DFT results

compound & space group & system & method & remark & formation energy [eV] \\
\hline
Ru$_4$Zn$_2$GaGe & P4/mmm & neutral Ru$_\text{Ge}$ center, 32-atom cell, from the pure elements & SevenNet-0 (machine-learned potential) & - & 1.62 \\
Mn3Fe3Ni & R3m & neutral Mn-on-Ni antisite, 28-atom cell, from the pure elements & BEEF-vdW & doubtful: it includes the strain energy of another functional's geometry & -0.20 \\
Mg2CdZn4O7 & R3m & neutral Mg-on-Zn antisite (site 1 of 4), 42-atom cell, from the pure elements & r²SCAN+D3(BJ)-ATM & - & -2.53 \\
Au$_5$Cu$_7$ & C2/m & neutral V$_\text{Au}$ center (next to 5 Au and 7 Cu), 36-atom cell, Cu-rich & PET-OMat-S (machine-learned potential) & - & 0.82 \\
Cu$_2$CdGeS$_4$ & I$\bar{4}$2m & neutral Cu$_\text{Cd}$ center, 32-atom cell, from the pure elements & DFT (r2SCAN) & - & 0.98 \\
GaAlPSb & Pm & neutral Sb-on-P antisite (site 3 of 3), 24-atom cell, from the pure elements & DFT (LDA) & doubtful: it includes the strain energy of another functional's geometry & 0.74 \\
Hf$_2$PdH$_2$ & I4/mmm & neutral V$_\text{Hf}$ center, 25-atom cell, from the pure elements & r²SCAN+D3(BJ)+SOC & doubtful: it includes the strain energy of another functional's geometry & 1.82 \\
NaAlP$_2$S$_6$ & Fdd2 & neutral Na$_\text{i}$ center, 40-atom cell, from the pure elements & r²SCAN+D4 & - & -0.29 \\
SnGe$_4$Se$_3$Te$_2$ & P1 & neutral Ge$_\text{Te}$ center (3-fold site), 30-atom cell, from the pure elements & hybrid DFT (HSE06) & doubtful: it includes the strain energy of another functional's geometry & 1.27 \\
LaZn$_2$GaGe & P4/nmm & neutral V$_\text{Ga}$ center, 40-atom cell, from the pure elements & hybrid DFT (HSE06) & doubtful: it includes the strain energy of another functional's geometry & 1.27 \\
Cd5Hg3Se6Te2 & P1 & neutral Te vacancy (next to 2 Cd and 2 Hg), 32-atom cell, from the pure elements & DFT (PBEsol) & - & 1.74 \\
HfTa$_3$Nb$_2$N$_6$ & P3m1 & neutral V$_\text{Nb}$ center (site 1 of 2), 48-atom cell, from the pure elements & BEEF-vdW & doubtful: it includes the strain energy of another functional's geometry & 1.85 \\
Sr$_2$Pd$_4$PAs$_3$ & P$\bar{4}$m2 & neutral V$_\text{As}$ center (4-fold site), 40-atom cell, from the pure elements & r²SCAN+SOC & doubtful: it includes the strain energy of another functional's geometry & 0.72 \\
Mg$_2$YBiO$_6$ & R3 & neutral Y$_\text{Mg}$ center (site 1 of 2), 40-atom cell, from the pure elements & hybrid DFT (HSE06) & doubtful: it includes the strain energy of another functional's geometry & -1.57 \\
La$_4$SnAsS$_2$ & P2/m & neutral H$_\text{i}$ center, 32-atom cell, from the pure elements & hybrid DFT (HSE06) & doubtful: it includes the strain energy of another functional's geometry & -0.18 \\
CsAgSnCl6 & P312 & neutral Xe interstitial, 27-atom cell, from the pure elements & DFT (PBEsol) & - & 0.57 \\